DFT results

orthorhombic ordered Zr0.5Ti0.5O2 in Cmmm ((100) plane strained biaxially by -0.8%) was studied in PET-OMAD-S (machine-learned potential), where its volume equals 11.4 Å³ per atom. FeCoB2 in P21/m was studied in PW91, where its density of states within about 0.2 eV of the Fermi level equals 0.684 states/eV per atom, its spin polarisation near the Fermi level equals -65.51 % and its largest spin moment on one atom equals 0.969 μB. hexagonal ordered In0.5Ga0.5S in P-6m2 was studied in PBE+D3(BJ), where its lowest optical phonon at the zone centre (negative if imaginary) equals 26.36 cm⁻¹. Within rev-vdW-DF2, monoclinic PdSSe in P21/c (+1% [001] uniaxial strain) is found to have a lattice constant a of 5.784 Å, a lattice constant b of 7.222 Å, a lattice constant c of 5.709 Å, a density of 6.056 g/cm³, a mean distance to the nearest neighbour of 2.300 Å and a shortest distance from S to its first shell of neighbours of 2.111 Å. A sheet of TaMoS4 was studied in RPBE, where its work function equals 5.83 eV. Within GGA-PBEsol, TaMoCo6 in P4/mmm (at 10 GPa) is found to have a change in volume of -3.226 %. rhombohedral vanadium chromium aluminum oxide (VCr2AlO6) in R3 was studied in GGA-PBE (remark: not the ground state), where its lattice constant a equals 4.984 Å, its lattice constant c equals 13.56 Å, its density equals 4.745 g/cm³, its mean distance to the nearest neighbour equals 1.941 Å, its shortest distance from Cr to its first shell of neighbours equals 1.972 Å and its longest distance from Cr to its first shell of neighbours equals 2.047 Å. Experiment gives unstrained InN (wurtzite, P63mc) a band gap of 0.7 eV (298 K, approximate). wurtzite InN in P63mc (-2.25% biaxial strain in the (0001) plane, other dimensions held) was studied in PBE0, where its calculated band gap equals 1.54 eV. tetragonal ordered SnZr0.5Ti0.5O2S in I4mm was studied in LDA (remark: doubtful), where its mean electron mass equals 1.08 electron masses. PbMgSSe in P4/mmm was studied in PET-OMat-S (machine-learned potential), where its bulk modulus equals 54 GPa. Within GGA-PBEsol, orthorhombic chromium iron boride (CrFeB2) in Pmc21 is found to have a lattice constant a of 2.911 Å, a lattice constant b of 4.078 Å, a lattice constant c of 5.436 Å, a density of 6.663 g/cm³ and a mean distance to the nearest neighbour of 1.953 Å. TiSiO4 in Pmn21 was studied in GGA-PBE, where its density equals 4.141 g/cm³, its mean distance to the nearest neighbour equals 1.836 Å, its lattice constant a equals 2.828 Å, its lattice constant b equals 8.979 Å, its lattice constant c equals 4.419 Å and its mean distance from the Ti site to its 6 nearest neighbours equals 1.958 Å.